Calculated properties

compound, space group, functional, result
Ba₂P, I4/mmm, HSE06, highest phonon frequency at q = 0 for the cell used in the calculation 216.4 cm^-1
Br₂Ca₂Te, C2/m, rVV10, highest phonon frequency at q = 0 for the cell used in the calculation 225.9 cm^-1
Ag₂KO₄Rb, Amm2, r²SCAN, highest phonon frequency at q = 0 for the cell used in the calculation 595.4 cm^-1; ΔE_mix vs. Cmcm RbAgO₂ and Cmcm KAgO₂ 5.970 meV atom⁻¹
C3Si5, I-42m, PBEsol, highest phonon frequency at q = 0 for the cell used in the calculation 733.4 cm^-1